Calculated properties

r2SCAN run on ordered Ba₀.₅Sr₀.₅V₂N₄ in P3̄1m, #162, for T = 600 K finished: lattice thermal conductivity (k_L) = 3.0 W m-1 K-1, isotope-pure lattice thermal conductivity (LTC) = 3.0 W m-1 K-1, lattice thermal conductivity of a polycrystal with 100 nm grains = 2.5 W m-1 K-1, phonon thermal diffusivity D_ph = 1.2 mm²/s, C_V/V = 2.54 MJ/(m³ K), anharmonic phonon line width in % of frequency (heat-capacity-weighted average) = 3.0